Simulation summary

| Crystal | Case | Theory | Remark | ¹⁷O NMR quadrupolar coupling parameter C_Q [MHz] |
|---|---|---|---|---|
| amorphous InGaZnO4 of low density (4.75 g/cm³) | O atom (bonded to 1 In, 1 Ga and 1 Zn; 2.84 Å from the defect) at an O vacancy (charge +2; the missing O was bonded to 2 In and 1 Ga; nearest metals In at 1.9 Å, In at 2.5 Å, Ga at 2.7 Å, Ga at 3.4 Å and In at 3.8 Å) | LAK on r2SCAN geometries | such values missed their lab check; a learned potential made the glass | 5.94 |